First-principles data

formula & symmetry & case & method & volume [Å³/atom] \\
\hline
L21 AlCo2Ta & - & +1% isotropic strain within the (001) plane & PET-OMat-S (machine-learned potential) & 13 \\
trigonal HfPtS6Zr & P3m1, trigonal & - & LDA & 20 \\